DFT results

HF/m-HfO₂(1̄11) at a coverage of 3.1 HF per nm², starting from the clean surface, A = 1.31 nm² per surface cell | HSE06//r2SCAN+rVV10 (remark: a rebuilt layer, which a real surface needn't reach) | slab VBM vs. vacuum -7.97 eV | conduction band minimum of the slab relative to vacuum -2.37 eV
(101) surface of α-cristobalite SiO₂ with a single-silanol density of 4.9 nm⁻², etch step (*O)2Si(OH)2 + H2O(g) → (*O)Si(OH)3 + *OH (H2O breaking the Si-O back bond, with a neighbouring group of the surface as the proton's relay; once the site has reacted with 1 H2O), 1.63 nm² slab model | r2SCAN+rVV10 | pre-reaction highest occupied energy level of the slab with respect to vacuum -8.41 eV | LUMO level of the slab before the etch step (E_vac = 0) -1.82 eV | difference in outward supercell dipole between the transition state and the starting surface (TS minus surface) 0.22 e Å
hydrogen-terminated 4H-SiC(0001̄) surface, neutral Sn atom on Si's site, lateral cell size 0.98 nm² | r2SCAN+rVV10 (remark: its k-points omit Γ, so the gap may be too wide) | highest occupied level of the slab (with Sn in the second atomic layer, relative to vacuum) -4.09 eV | lowest unoccupied level of the slab (with Sn in the second atomic layer, relative to vacuum) -0.98 eV | highest occupied level of the slab (with Sn in the fourth atomic layer, relative to vacuum) -4.12 eV | lowest unoccupied level of the slab (with Sn in the fourth atomic layer, relative to vacuum) -1.01 eV
bare Si(100), with buckled dimers (p(2×2)), reaction SiCl4 → SiCl3* + Cl* (dissociative adsorption), lateral cell size 1.18 nm² | r2SCAN+rVV10 (remark: its k-points omit Γ, so the gap may be too wide) | vacuum-aligned highest occupied eigenvalue of the initial slab -5.35 eV | vacuum-aligned lowest empty level of the slab before the surface reaction -4.90 eV
clean GaP(001)-2×4 with mixed dimers, reaction P2(g) → P2* (adsorption of a growth species), 2.36 nm² cell | r2SCAN+rVV10 (remark: a bond of the slab itself opens; its k-points omit Γ, so the gap may be too wide) | highest occupied level of the slab (before adsorption, relative to vacuum) -4.90 eV | lowest unoccupied level of the slab (before adsorption, relative to vacuum) -3.42 eV | highest occupied level of the slab (with the molecule adsorbed, relative to vacuum) -5.03 eV | lowest unoccupied level of the slab (with the molecule adsorbed, relative to vacuum) -3.62 eV
clean Si(001)-2×1, strained by +1.5% in its plane, neutral C atom on Si's site, lateral cell size 2.44 nm² | r2SCAN+rVV10 (remark: its k-points omit Γ, so the gap may be too wide) | highest occupied level of the slab (with C in the third atomic layer (between the dimer rows), relative to vacuum) -5.20 eV | lowest unoccupied level of the slab (with C in the third atomic layer (between the dimer rows), relative to vacuum) -4.89 eV | highest occupied level of the slab (with C in the third atomic layer (under a dimer row), relative to vacuum) -5.24 eV | lowest unoccupied level of the slab (with C in the third atomic layer (under a dimer row), relative to vacuum) -4.87 eV
β-phase Si₃N₄ (0001) surface functionalized with NH₂ at 6.0 groups/nm² and NH at 6.0 groups/nm², etch step (*N)2GeF2 + HF(g) + H2O(g) → (*N)GeF3···*NH + H2O(g) (HF adding across the Ge-N back bond, with H2O as the proton's relay; once the site has reacted with 1 HF; Ge in place of the reacting Si atom; the site also has a dative bond to *NH2), 1.50 nm² slab model | r2SCAN+rVV10 | E_HOMO − E_vac of the slab (after the step, any gaseous product desorbed) -4.91 eV | E_LUMO − E_vac of the slab (after the step, any gaseous product desorbed) -0.81 eV | Δμ per cell along the outward normal (final minus initial surface, any gaseous product removed) -0.16 e Å
initially bare anatase TiO2(101), after adsorbing 2.6 HCl per nm², 1.16 nm² cell | HSE06//r2SCAN+rVV10 | slab VBM vs. vacuum -8.52 eV | conduction band minimum of the slab relative to vacuum -5.18 eV
Ge(111) with a monolayer of H (one on each outermost Ge atom), etch step (*Ge)GeI3 → *GeI + GeI2(g) (GeI2 leaving), 1.25 nm² slab model | r2SCAN+rVV10 (remark: its k-points omit Γ, so the gap may be too wide) | pre-reaction highest occupied energy level of the slab with respect to vacuum -5.19 eV | LUMO level of the slab before the etch step (E_vac = 0) -4.01 eV | E_HOMO − E_vac of the slab (after the step, any gaseous product desorbed) -4.95 eV | E_LUMO − E_vac of the slab (after the step, any gaseous product desorbed) -3.46 eV
MoS₂ monolayer with O on 2.9 S sites per nm², A = 1.40 nm² per surface cell | HSE06//r2SCAN+rVV10 | slab VBM vs. vacuum -6.38 eV | conduction band minimum of the slab relative to vacuum -4.71 eV
initially bare wurtzite ZnO(101̄0) after substituting 2 Cl for each of 3.0 O per nm², A = 1.34 nm² per surface cell | HSE06//r2SCAN+rVV10 (remark: a rebuilt layer, which a real surface needn't reach) | slab VBM vs. vacuum -7.26 eV | conduction band minimum of the slab relative to vacuum -4.62 eV
hydrogen-terminated 4H-SiC(0001̄) surface, neutral Ge atom on Si's site, lateral cell size 0.98 nm² | r2SCAN+rVV10 (remark: its k-points omit Γ, so the gap may be too wide) | highest occupied level of the slab (with Ge in the second atomic layer, relative to vacuum) -4.13 eV | lowest unoccupied level of the slab (with Ge in the second atomic layer, relative to vacuum) -1.00 eV | highest occupied level of the slab (with Ge in the fourth atomic layer, relative to vacuum) -4.12 eV | lowest unoccupied level of the slab (with Ge in the fourth atomic layer, relative to vacuum) -0.99 eV
chlorine-modified α-Al₂O₃(0001) (7.3 O/nm² of the bare surface replaced, each by 2 Cl), A = 1.37 nm² per surface cell | r2SCAN+rVV10 (remark: a rebuilt layer, which a real surface needn't reach) | slab VBM vs. vacuum -8.33 eV | conduction band minimum of the slab relative to vacuum -4.97 eV
bare AlN(10-10), etch step PF3(g) → F (on 1 Al) + PF2 (on 1 Al and 1 N) (PF3 breaking its P-F bond), 0.93 nm² cell | r2SCAN+rVV10 | pre-reaction highest occupied energy level of the slab with respect to vacuum -5.84 eV | LUMO level of the slab before the etch step (E_vac = 0) -2.73 eV | shift in the cell's outward dipole moment in the adsorbed-product state, referenced to the surface before the step -0.33 e Å
δ-ZnCl₂ (100) slab, A = 1.82 nm² per surface cell | HSE06-D3(BJ)//r2SCAN+rVV10 | slab VBM vs. vacuum -7.83 eV | conduction band minimum of the slab relative to vacuum -3.09 eV
hydroxylated MgO(111), with 13.1 bridging OH per nm², reaction O-H* + InMe3 → O-InMe2* + CH4 (first ligand exchange), lateral cell size 0.91 nm² | r2SCAN+rVV10 | vacuum-aligned highest occupied eigenvalue of the initial slab -3.82 eV | vacuum-aligned lowest empty level of the slab before the surface reaction -0.60 eV | transition-state shift in the cell's outward dipole with respect to the surface before the reaction step -0.78 e Å
GaN(101̄0) surface with one OH on every surface Ga atom and one H on every surface N atom, etch step *NH + HCl(g) → Cl (on 1 Ga) + *NH-H (HCl splitting its H-Cl bond), 0.99 nm² slab model | r2SCAN+rVV10 | pre-reaction highest occupied energy level of the slab with respect to vacuum -6.52 eV | LUMO level of the slab before the etch step (E_vac = 0) -3.64 eV | E_HOMO − E_vac of the slab (after the step, any gaseous product desorbed) -6.86 eV | E_LUMO − E_vac of the slab (after the step, any gaseous product desorbed) -3.98 eV
bare (111) facet of Cu₂O, A = 1.24 nm² per surface cell | HSE06-D3(BJ)//r2SCAN+rVV10 | slab VBM vs. vacuum -5.62 eV | conduction band minimum of the slab relative to vacuum -3.61 eV
fluorinated bixbyite In₂O₃(111) (3.4 bridging F/nm²) after adsorption of 3.4 HF/nm², A = 1.78 nm² per surface cell | HSE06//r2SCAN+rVV10 (remark: a rebuilt layer, which a real surface needn't reach) | slab VBM vs. vacuum -8.14 eV | conduction band minimum of the slab relative to vacuum -5.29 eV
fluorinated bixbyite Y₂O₃(111) surface with 3.1 bridging F/nm², etch step HF(g) → F (on 3 Y) + H (on 1 O) (HF splitting its H-F bond, starting over Y and O), 1.94 nm² slab model | r2SCAN+rVV10 | pre-reaction highest occupied energy level of the slab with respect to vacuum -6.08 eV | LUMO level of the slab before the etch step (E_vac = 0) -1.84 eV | shift in the cell's outward dipole moment in the adsorbed-product state, referenced to the surface before the step -0.03 e Å
CaF2(111), 1.52 nm² cell | HSE06-D3(BJ)//r2SCAN+rVV10 | slab VBM vs. vacuum -9.56 eV | conduction band minimum of the slab relative to vacuum -0.93 eV